Compound  Case  Theory  Remark  Defect-induced shift of the O K-edge XANES centroid for the same atom (mean of 39 sites) [eV]  ΔE_centroid (O K-edge XAS, same atom with defect minus without, min over 39 sites) [eV]  O K-edge XANES centroid shift vs. the same atom without the defect (max of 39 sites) [eV]  O K-edge XAS centroid shift std. dev. (1σ, 39 sites) [eV]  Average defect-induced shift in the spectral centroid of the O K edge, same atom with and without the defect, for the 34 absorbing sites bonded to 3 Ga [eV]  Average defect-induced shift in the spectral centroid of the O K edge, same atom with and without the defect, for the 3 absorbing sites bonded to 4 Ga [eV]
amorphous Ga2O3 (a-Ga2O3)  O atom (of those within 4 Å) whose 1s level changes most at an O vacancy (charge +2)  r2SCAN with half a core hole  such values missed their lab check; a learned potential made the glass; some sites aren't minima in HSE06; some sites include a lasting rearrangement of the glass  -0.19  -1.09  0.66  0.34  -0.14  -0.61